Relaxed structures from a DFT study of Pb substituting for Au at the Σ7 (321)[-111] symmetric tilt grain boundary in fcc Au; one Pb atom per 0.32 nm² of boundary, pulled along its normal at 0 K with the lateral lattice held, 44-site bicrystal 5.1 Å across at its narrowest with boundaries 12 Å apart

They can include metastable forms, forms that only their symmetry keeps from distorting, and reference structures, such as a clean host or a free molecule. Many lattices were held, and may come from another functional. Learned potentials proposed many of the starting structures, and made any amorphous part.

A periodic cell (42 Au and 2 Pb atoms), relaxed in PBEsol with the lattice held, which leaves a tensile stress of 7.5 GPa along z:
44
Lattice="4.7135 4.4091 0 -2.3567 4.4091 0 0 0 31.9564" pbc="T T T"
Au 0.757 5.383 0.905
Au 2.616 7.061 2.104
Au 0.091 6.675 3.273
Au 0.063 3.876 3.368
Au 0.062 1.162 4.266
Au 2.459 7.168 4.861
Au 2.378 4.316 5.261
Au 0.075 5.88 6.001
Au 0.076 3.081 6.506
Au 0.032 0.224 7.069
Au 2.397 6.204 7.653
Au 2.404 3.374 8.208
Au 0.017 4.932 8.805
Au 0.006 2.1 9.314
Au 2.393 8.087 9.998
Au 2.388 5.268 10.467
Au 2.384 2.378 11.02
Au 0.067 3.985 11.678
Au 0.057 1.185 12.13
Au 2.558 4.262 13.102
Au 0.675 2.726 14.352
Pb 3.422 5.293 15.587
Au 1.582 3.397 16.883
Au -0.274 1.715 18.081
Au 2.247 2.112 19.254
Au 2.274 4.911 19.349
Au 2.274 7.627 20.245
Au -0.124 1.621 20.839
Au -0.043 4.473 21.242
Au 2.26 2.908 21.982
Au 2.259 5.707 22.485
Au 2.304 8.565 23.048
Au -0.062 2.583 23.632
Au -0.068 5.412 24.188
Au 2.319 3.854 24.785
Au 2.33 6.686 25.293
Au -0.057 0.699 25.978
Au -0.053 3.518 26.448
Au -0.049 6.407 27.001
Au 2.268 4.8 27.656
Au 2.278 7.6 28.11
Au -0.225 4.523 29.083
Au 1.662 6.055 30.329
Pb -1.071 3.477 31.568

A periodic cell (42 Au and 2 Pb atoms), relaxed in PBEsol with the lattice held, which leaves a tensile stress of 8.9 GPa along z:
44
Lattice="4.7135 4.4091 0 -2.3567 4.4091 0 0 0 28.6378" pbc="T T T"
Au 0.775 5.323 0.873
Au 3.592 3.973 1.258
Au 1.324 2.768 2.321
Au -1.022 4.31 2.791
Au 3.726 5.882 3.384
Au 1.393 7.455 3.994
Au 1.373 4.636 4.534
Au 1.385 1.787 5.145
Au -0.992 3.339 5.694
Au 3.7 4.919 6.299
Au 1.333 6.459 6.854
Au 1.314 3.623 7.461
Au -1.042 5.202 8.001
Au -1.07 2.362 8.589
Au 3.643 3.89 9.155
Au 1.306 5.504 9.784
Au 1.292 2.646 10.326
Au -1.077 4.228 10.868
Au 3.614 5.801 11.417
Au 1.362 4.499 12.552
Au 1.259 1.639 13.068
Pb 1.78 7.777 13.44
Au 1.568 3.472 15.191
Au -1.252 4.825 15.576
Au 1.018 6.028 16.639
Au 3.362 4.489 17.11
Au -1.386 2.916 17.702
Au 0.949 1.343 18.312
Au 0.968 4.161 18.852
Au 0.958 7.01 19.464
Au 3.334 5.458 20.01
Au -1.356 3.879 20.617
Au 1.01 2.339 21.172
Au 1.03 5.175 21.779
Au 3.386 3.596 22.32
Au 3.414 6.435 22.907
Au -1.299 4.907 23.473
Au 1.039 3.293 24.102
Au 1.052 6.15 24.646
Au 3.42 4.569 25.187
Au -1.27 2.996 25.735
Au 0.98 4.297 26.87
Au 1.084 7.156 27.388
Pb 0.564 1.018 27.758

A periodic cell (42 Au and 2 Pb atoms), relaxed in PBEsol with the lattice held, which leaves a tensile stress of 8.7 GPa along z:
44
Lattice="4.7135 4.4091 0 -2.3567 4.4091 0 0 0 28.4535" pbc="T T T"
Au 0.827 5.324 0.902
Au 3.558 3.983 1.229
Au 1.289 2.75 2.275
Au -1.054 4.304 2.749
Au 3.688 5.881 3.338
Au 1.356 7.449 3.951
Au 1.337 4.632 4.481
Au 1.348 1.782 5.098
Au -1.024 3.336 5.643
Au 3.664 4.915 6.244
Au 1.3 6.458 6.8
Au 1.283 3.624 7.406
Au -1.076 5.202 7.945
Au -1.104 2.362 8.528
Au 3.611 3.894 9.097
Au 1.271 5.51 9.725
Au 1.259 2.654 10.259
Au -1.11 4.229 10.803
Au 3.583 5.803 11.355
Au 1.33 4.515 12.489
Au 1.239 1.659 12.978
Pb 1.748 7.749 13.367
Au 1.512 3.469 15.127
Au -1.227 4.812 15.457
Au 1.042 6.044 16.504
Au 3.387 4.49 16.977
Au -1.356 2.914 17.567
Au 0.975 1.347 18.179
Au 0.995 4.164 18.71
Au 0.984 7.012 19.327
Au 3.357 5.459 19.872
Au -1.331 3.88 20.473
Au 1.033 2.337 21.029
Au 1.051 5.17 21.635
Au 3.409 3.592 22.173
Au 3.436 6.432 22.757
Au -1.278 4.9 23.327
Au 1.062 3.283 23.953
Au 1.075 6.139 24.489
Au 3.443 4.563 25.032
Au -1.248 2.99 25.584
Au 1.005 4.276 26.717
Au 1.097 7.131 27.207
Pb 0.591 1.042 27.597

A periodic cell (42 Au and 2 Pb atoms), relaxed in RPBE with the lattice held, which leaves a compressive stress of 3.2 GPa along z:
44
Lattice="4.8478 4.5347 0 -2.4239 4.5347 0 0 0 25.2823" pbc="T T T"
Au 3.695 5.847 0.581
Au 1.157 7.512 1.127
Au 1.158 4.456 1.696
Au 1.226 1.578 2.089
Au -1.246 3.257 2.7
Au 3.653 4.88 3.302
Au 1.212 6.461 3.841
Au 1.218 3.54 4.388
Au -1.187 5.179 4.921
Au -1.189 2.261 5.483
Au 3.657 3.879 6.037
Au 1.252 5.516 6.576
Au 1.255 2.598 7.121
Au -1.185 4.181 7.657
Au 3.715 5.798 8.267
Au 1.235 7.475 8.864
Au 1.308 4.603 9.275
Au 1.308 1.552 9.839
Au -1.248 3.221 10.371
Au 1.201 3.518 11.807
Pb 3.892 4.985 11.78
Au 1.128 6.393 11.818
Au -1.277 3.209 13.223
Au 1.258 1.544 13.767
Au 1.258 4.601 14.337
Au 1.19 7.478 14.729
Au 3.662 5.799 15.34
Au -1.237 4.177 15.943
Au 1.204 2.598 16.482
Au 1.199 5.519 17.029
Au 3.603 3.879 17.561
Au 3.607 6.796 18.124
Au -1.238 5.179 18.677
Au 1.167 3.541 19.217
Au 1.164 6.461 19.762
Au 3.605 4.877 20.298
Au -1.295 3.261 20.908
Au 1.185 1.584 21.505
Au 1.113 4.456 21.916
Au 1.112 7.505 22.48
Au 3.668 5.836 23.012
Pb -1.474 4.072 24.423
Au 1.219 5.539 24.448
Au 1.291 2.663 24.458

A periodic cell (42 Au and 2 Pb atoms), relaxed in RPBE with the lattice held, which leaves a tensile stress of 0.9 GPa along z:
44
Lattice="4.8478 4.5347 0 -2.4239 4.5347 0 0 0 26.0407" pbc="T T T"
Au 3.765 5.797 0.601
Au 1.189 7.446 1.196
Au 1.191 4.452 1.736
Au 1.243 1.569 2.213
Au -1.216 3.231 2.786
Au 3.673 4.858 3.395
Au 1.224 6.445 3.978
Au 1.218 3.546 4.51
Au -1.195 5.171 5.089
Au -1.204 2.263 5.644
Au 3.636 3.892 6.197
Au 1.222 5.513 6.779
Au 1.216 2.614 7.31
Au -1.232 4.206 7.893
Au 3.658 5.832 8.505
Au 1.195 7.49 9.068
Au 1.252 4.611 9.559
Au 1.258 1.618 10.098
Au -1.335 3.268 10.681
Pb 3.843 5.036 12.138
Au 1.117 3.547 12.157
Au 1.043 6.42 12.18
Au -1.352 3.26 13.621
Au 1.223 1.611 14.216
Au 1.222 4.605 14.757
Au 1.17 7.488 15.232
Au 3.628 5.827 15.805
Au -1.26 4.201 16.415
Au 1.189 2.614 16.999
Au 1.195 5.514 17.531
Au 3.608 3.889 18.109
Au 3.618 6.797 18.664
Au -1.221 5.168 19.217
Au 1.193 3.545 19.8
Au 1.2 6.444 20.331
Au 3.647 4.854 20.912
Au -1.242 3.228 21.526
Au 1.221 1.569 22.089
Au 1.163 4.449 22.579
Au 1.16 7.441 23.116
Au 3.75 5.79 23.702
Au 1.371 2.639 25.193
Pb -1.429 4.021 25.162
Au 1.297 5.512 25.178

A periodic cell (42 Au and 2 Pb atoms), relaxed in RPBE with the lattice held, which leaves a tensile stress of 3.5 GPa along z:
44
Lattice="4.8478 4.5347 0 -2.4239 4.5347 0 0 0 26.7992" pbc="T T T"
Au 3.937 5.799 0.562
Au 1.466 7.438 1.272
Au 1.427 4.507 1.83
Au 1.424 1.579 2.322
Au -0.984 3.231 2.882
Au 3.889 4.857 3.487
Au 1.437 6.448 4.103
Au 1.419 3.552 4.643
Au -0.996 5.175 5.224
Au -1.012 2.266 5.816
Au 3.828 3.901 6.335
Au 1.412 5.5 6.96
Au 1.384 2.61 7.501
Au -1.053 4.25 8.094
Au 3.839 5.864 8.759
Au 1.368 7.489 9.191
Au 1.43 4.603 9.832
Au 1.496 1.696 10.417
Au -1.258 3.37 10.902
Pb 3.78 5.073 12.279
Au 1.041 3.601 12.525
Au 0.903 6.445 12.902
Au -1.516 3.258 13.963
Au 0.957 1.62 14.67
Au 0.993 4.552 15.229
Au 0.996 7.477 15.715
Au 3.406 5.824 16.282
Au -1.467 4.196 16.884
Au 0.987 2.607 17.501
Au 1.004 5.502 18.041
Au 3.419 3.877 18.621
Au 3.436 6.789 19.213
Au -1.405 5.154 19.732
Au 1.011 3.553 20.358
Au 1.037 6.443 20.898
Au 3.473 4.804 21.491
Au -1.417 3.192 22.154
Au 1.051 1.566 22.591
Au 0.993 4.45 23.231
Au 0.927 7.357 23.812
Au 3.674 5.683 24.298
Pb -1.358 3.986 25.674
Au 1.377 5.46 25.925
Au 1.519 2.617 26.31

A periodic cell (42 Au and 2 Pb atoms), relaxed in RPBE with the lattice held, which leaves a tensile stress of 4.8 GPa along z:
44
Lattice="4.8478 4.5347 0 -2.4239 4.5347 0 0 0 27.5577" pbc="T T T"
Au 3.876 5.864 0.657
Au 1.446 7.523 1.326
Au 1.394 4.63 1.89
Au 1.38 1.687 2.468
Au -1.021 3.334 3.008
Au 3.841 4.939 3.618
Au 1.4 6.544 4.224
Au 1.374 3.654 4.773
Au -1.046 5.268 5.37
Au -1.064 2.35 5.973
Au 3.766 3.972 6.505
Au 1.341 5.575 7.143
Au 1.337 2.696 7.682
Au -1.104 4.327 8.255
Au 3.749 5.897 8.9
Au 1.343 7.535 9.449
Au 1.421 4.683 10.174
Au 1.396 1.762 10.586
Au -1.151 3.404 11.057
Pb 3.848 5.004 12.626
Au 1.056 3.514 12.877
Au 0.989 6.392 13.461
Au -1.458 3.194 14.434
Au 0.973 1.535 15.105
Au 1.024 4.428 15.668
Au 1.038 7.37 16.246
Au 3.437 5.724 16.785
Au -1.423 4.119 17.396
Au 1.017 2.515 18.003
Au 1.044 5.405 18.551
Au 3.463 3.791 19.148
Au 3.482 6.709 19.751
Au -1.348 5.088 20.284
Au 1.075 3.485 20.923
Au 1.079 6.365 21.46
Au 3.52 4.734 22.033
Au -1.334 3.165 22.68
Au 1.071 1.527 23.227
Au 0.993 4.378 23.953
Au 1.018 7.299 24.366
Au 3.564 5.657 24.834
Pb -1.432 4.056 26.404
Au 1.362 5.545 26.656
Au 1.43 2.666 27.24

A periodic cell (42 Au and 2 Pb atoms), relaxed in RPBE with the lattice held, which leaves a tensile stress of 5.1 GPa along z:
44
Lattice="4.8478 4.5347 0 -2.4239 4.5347 0 0 0 28.3161" pbc="T T T"
Au 3.726 6.125 0.895
Au 1.251 7.741 1.353
Au 1.254 4.872 1.961
Au 1.248 1.952 2.528
Au -1.159 3.609 3.136
Au 3.699 5.171 3.753
Au 1.258 6.794 4.305
Au 1.244 3.887 4.895
Au -1.173 5.498 5.474
Au -1.192 2.564 6.099
Au 3.615 4.19 6.658
Au 1.222 5.803 7.27
Au 1.243 2.91 7.85
Au -1.204 4.538 8.308
Au 3.621 6.003 9.078
Au 1.364 7.692 9.67
Au 1.417 1.946 10.665
Au -0.889 3.629 11.019
Au 1.684 5.082 11.149
Pb 4.212 4.778 12.956
Au 0.946 3.182 13.26
Au 1.294 6.096 13.868
Au -1.315 2.938 15.054
Au 1.16 1.321 15.513
Au 1.156 4.191 16.122
Au 1.163 7.111 16.687
Au 3.57 5.454 17.295
Au -1.289 3.891 17.914
Au 1.151 2.268 18.466
Au 1.166 5.176 19.055
Au 3.582 3.564 19.634
Au 3.602 6.499 20.26
Au -1.204 4.872 20.818
Au 1.19 3.259 21.429
Au 1.169 6.152 22.01
Au 3.616 4.526 22.469
Au -1.207 3.06 23.237
Au 1.052 1.373 23.83
Au 0.999 7.121 24.824
Au 3.306 5.437 25.181
Au 0.731 3.984 25.305
Pb -1.795 4.287 27.117
Au 1.463 5.88 27.417
Au 1.121 2.965 28.024

A periodic cell (42 Au and 2 Pb atoms), relaxed in RPBE with the lattice held, which leaves a tensile stress of 4.0 GPa along z:
44
Lattice="4.8478 4.5347 0 -2.4239 4.5347 0 0 0 30.5915" pbc="T T T"
Au 1.412 2.691 0.204
Au 3.744 5.518 1.217
Au 1.363 7.195 1.898
Au 1.386 4.337 2.544
Au 1.326 1.375 2.858
Au -1.04 3.022 3.482
Au 3.86 4.655 4.19
Au 1.391 6.262 4.762
Au 1.371 3.303 5.359
Au -1.032 4.928 5.862
Au -1.049 2.03 6.49
Au 3.766 3.636 7.079
Au 1.352 5.226 7.668
Au 1.368 2.365 8.284
Au -1.08 3.978 8.772
Au 3.793 5.596 9.369
Au 1.302 7.158 9.903
Au 1.313 1.357 11.072
Au -1.222 3.008 11.556
Au 1.173 6.44 12.66
Au -0.722 4.73 13.864
Pb 3.78 6.229 14.216
Au 1.013 6.377 15.498
Au -1.313 3.551 16.511
Au 1.066 1.874 17.196
Au 1.043 4.734 17.84
Au 1.103 7.695 18.152
Au 3.468 6.047 18.777
Au -1.433 4.414 19.486
Au 1.035 2.81 20.059
Au 1.054 5.769 20.655
Au 3.458 4.143 21.158
Au 3.475 7.042 21.789
Au -1.34 5.434 22.375
Au 1.074 3.844 22.963
Au 1.058 6.705 23.58
Au 3.506 5.092 24.068
Au -1.368 3.472 24.667
Au 1.124 1.912 25.199
Au 1.112 7.714 26.368
Au 3.65 6.06 26.854
Au 1.253 2.628 27.956
Au 3.147 4.339 29.161
Pb -1.355 2.842 29.512

A periodic cell (42 Au and 2 Pb atoms), relaxed in RPBE with the lattice held, which leaves a tensile stress of 3.7 GPa along z:
44
Lattice="4.8478 4.5347 0 -2.4239 4.5347 0 0 0 31.35" pbc="T T T"
Au 3.355 5.368 1.517
Au 0.911 6.954 2.133
Au 0.939 4.04 2.598
Au 0.937 1.128 3.143
Au -1.433 2.781 3.689
Au 3.436 4.386 4.404
Au 0.976 5.987 4.935
Au 0.962 3.077 5.517
Au -1.452 4.683 6.086
Au 3.373 6.325 6.656
Au 3.344 3.387 7.261
Au 0.929 4.984 7.846
Au 0.943 2.118 8.429
Au -1.495 3.719 8.972
Au 3.353 5.348 9.516
Au 0.876 6.924 10.085
Au 0.874 1.199 11.178
Au 3.191 7.241 11.748
Au 0.773 6.171 12.844
Au -1.514 4.724 13.82
Pb 3.277 6.423 14.743
Au 0.55 5.54 15.579
Au -0.917 3.696 17.213
Au 1.526 2.112 17.817
Au 1.498 5.029 18.273
Au 1.496 7.939 18.829
Au 3.865 6.284 19.376
Au -1.003 4.684 20.091
Au 1.456 3.083 20.617
Au 1.469 5.991 21.201
Au 3.883 4.386 21.77
Au -0.942 2.745 22.34
Au -0.914 5.684 22.946
Au 1.501 4.087 23.529
Au 1.486 6.954 24.115
Au 3.923 5.352 24.654
Au -0.925 3.724 25.2
Au 1.552 2.147 25.766
Au 1.552 7.878 26.865
Au -0.766 1.831 27.428
Au 1.652 2.904 28.52
Au 3.926 4.362 29.51
Pb -0.861 2.664 30.418
Au 1.864 3.521 31.257

A periodic cell (42 Au and 2 Pb atoms), relaxed in RPBE with the lattice held, which leaves a tensile stress of 4.8 GPa along z:
44
Lattice="4.8478 4.5347 0 -2.4239 4.5347 0 0 0 28.6954" pbc="T T T"
Au 3.661 6.043 1.022
Au 1.133 7.645 1.311
Au 1.22 4.827 2.111
Au 1.193 1.908 2.589
Au -1.215 3.572 3.222
Au 3.662 5.15 3.85
Au 1.21 6.775 4.361
Au 1.208 3.856 5.004
Au -1.208 5.468 5.559
Au -1.226 2.535 6.189
Au 3.586 4.155 6.735
Au 1.194 5.783 7.356
Au 1.216 2.891 7.941
Au -1.236 4.524 8.381
Au 3.59 5.968 9.165
Au 1.355 7.667 9.758
Au 1.409 1.959 10.764
Au -0.887 3.637 11.057
Au 1.715 5.086 11.314
Pb 4.392 4.939 13.079
Au 0.787 3.219 13.361
Au 1.652 5.864 14.149
Au -1.234 3.013 15.373
Au 1.298 1.416 15.649
Au 1.2 4.234 16.462
Au 1.228 7.154 16.939
Au 3.634 5.49 17.574
Au -1.245 3.911 18.199
Au 1.207 2.286 18.711
Au 1.209 5.204 19.354
Au 3.623 3.592 19.91
Au 3.643 6.524 20.538
Au -1.167 4.904 21.085
Au 1.222 3.276 21.71
Au 1.199 6.17 22.289
Au 3.651 4.537 22.73
Au -1.176 3.092 23.513
Au 1.058 1.395 24.11
Au 1.006 7.101 25.114
Au 3.301 5.424 25.406
Au 0.699 3.981 25.663
Pb -1.975 4.13 27.43
Au 1.629 5.848 27.713
Au 0.766 3.199 28.492

A periodic cell (42 Au and 2 Pb atoms), relaxed in RPBE with the lattice held, which leaves a tensile stress of 4.6 GPa along z:
44
Lattice="4.8478 4.5347 0 -2.4239 4.5347 0 0 0 28.5057" pbc="T T T"
Au 3.677 6.038 0.991
Au 1.157 7.656 1.32
Au 1.22 4.83 2.065
Au 1.2 1.911 2.561
Au -1.213 3.574 3.185
Au 3.663 5.15 3.818
Au 1.212 6.775 4.332
Au 1.203 3.861 4.958
Au -1.208 5.476 5.52
Au -1.229 2.544 6.15
Au 3.581 4.164 6.692
Au 1.187 5.793 7.312
Au 1.213 2.904 7.896
Au -1.238 4.536 8.339
Au 3.582 5.987 9.099
Au 1.349 7.685 9.718
Au 1.411 1.946 10.708
Au -0.886 3.627 11.011
Au 1.717 5.067 11.222
Pb 4.357 4.908 13.007
Au 0.821 3.206 13.293
Au 1.591 5.908 14.025
Au -1.261 3.013 15.244
Au 1.262 1.397 15.567
Au 1.194 4.224 16.322
Au 1.215 7.142 16.815
Au 3.629 5.48 17.438
Au -1.25 3.902 18.071
Au 1.202 2.277 18.586
Au 1.209 5.194 19.213
Au 3.619 3.579 19.772
Au 3.64 6.508 20.404
Au -1.171 4.888 20.946
Au 1.223 3.26 21.567
Au 1.197 6.149 22.151
Au 3.649 4.517 22.592
Au -1.174 3.065 23.355
Au 1.062 1.368 23.972
Au 1 7.104 24.963
Au 3.296 5.422 25.265
Au 0.69 3.992 25.474
Pb -1.947 4.15 27.263
Au 1.591 5.851 27.549
Au 0.82 3.147 28.276
